First-principles data

nitrided SiO2 on the (11-20) face of 4H-SiC, Si atom (bonded to 1 H at 1.74 Å and 4 C at 1.89 to 1.97 Å; bonded to the added H; 3.7 Å into the 4H-SiC from the interface) at interstitial H (charge -1; 3.7 Å into the 4H-SiC from the interface) in a stack | HSE06 ΔSCF (remark: atoms' shifts narrowly missed their lab check; one small model of the interface; the frozen core made Si's shifts 12% too large in test molecules) | Si 2p core-level shift (CLS) referenced to the average binding energy inside the 4H-SiC with the defect absent: -0.50 eV
MgO(100), initially unterminated, after 5.7 O/nm² were exchanged for 2 Cl each, removal of one surface atom as MgCl2(g), 1.41 nm² surface cell | RPBE//r2SCAN+rVV10 (remark: not checked against measurements; a rebuilt layer, which a real surface needn't reach; an upper bound) | minimum removal energy over the sites sampled, any ligands coming from the surface: 1.93 eV
interstitial O near the interface of amorphous HfO2 on amorphous Al2O3, 0.9 Å into the amorphous Al2O3 from interface 2, bonded to 2 O at charge +2, bonded to 2 Al + 2 Hf at charge -2 | TASK (remark: one site in one model; the defect moves or rebonds away from this site; not converged with the cell's size; its depth differs with its charge; the same calculation in HSE06 missed its lab check) | Hubbard U of the defect level, U_eff, with q = +1 as the middle charge state: -0.22 eV
amorphous gallium zinc oxide with an atomic Ga:Zn ratio of 1:1, O atom (bonded to 2 Ga and 1 Zn; 2.91 Å from the defect) at interstitial H (charge -1; as H on metal; nearest metals Zn at 1.7 Å, Zn at 1.7 Å, Zn at 3.2 Å, Ga at 3.3 Å and Ga at 3.3 Å) | LAK on r2SCAN geometries (remark: such values missed their lab check; a learned potential made the glass; usually not the lowest form at this charge) | C_Q (e²qQ/h) of ¹⁷O: 5.74 MHz